First-principles data

## orthorhombic ZnInGaSnN4 (Aem2, #39), Cm order with 100% unlike pairs
PET-OMat-S (machine-learned potential) results
atomic volume: 13.9 Å³/atom

## hexagonal Ca2AgHgAs2 (P-6m2, #187)
r²SCAN-L results
electronic DOS in a window of about ±0.2 eV centered on the Fermi energy: 0.241 states/eV per atom

## monoclinic C9H4BrN3S2 (P2_1/c, #14)
HSE06+D3 results
calculated band-gap energy: 2.32 eV

## SbSeBr (P63mc)
rev-vdW-DF2 results
isotropic shear modulus μ (Hill approximation): 13.46 GPa
aggregate Young's modulus Y (VRH): 34.13 GPa
elastic modulus C11: 56.02 GPa
elastic modulus C12: 21.90 GPa
elastic modulus C13: 12.68 GPa

## trigonal UCu2P2 (P-3m1, #164)
HSE06 results
net magnetic moment μ: 0.40 μB per atom

## Pt2CuAgGa4 (Pm), on the lattice of Pt2AgAuGa4
HSE06 results
electronic DOS in a window of about ±0.2 eV centered on the Fermi energy: 0.220 states/eV per atom

## WIrNi2 (I4/mmm)
PBEsol results
K0: 303 GPa

## rhombohedral Y3C2 (R-3m, #166), -1.6% biaxial strain in the (11-20) plane
PBEsol results
electronic DOS in a window of about ±0.2 eV centered on the Fermi energy: 0.399 states/eV per atom
total energy per atom referenced to zero strain: 4.327 meV/atom
average in-plane stress (tensile positive): -2.121 GPa

## YbScRh2Te2 (P-4m2), +1% biaxial strain in the (001) plane, other dimensions held
r²SCAN-L results
electronic DOS in a window of about ±0.2 eV centered on the Fermi energy: 0.587 states/eV per atom
total energy per atom referenced to zero strain: 2.638 meV/atom
average in-plane stress (tensile positive): 2.097 GPa

## tellurantimony (antimony telluride), +3.38% shear strain between [1-100] and [0001]
HSE06+D3 results
⟨dNN⟩: 3.009 Å
minimum first-shell distance around Te: 2.976 Å
largest Te–ligand distance in the first coordination shell: 3.151 Å

## rhombohedral SrCu (R-3m, #166), +1.5% biaxial strain in the (0001) plane, other dimensions held
PBEsol results
calculated band-gap energy: 0.00 eV

## rhombohedral BaLi4Sb2 (R-3m, #166)
PBEsol results
ΔHf: -0.80 eV/atom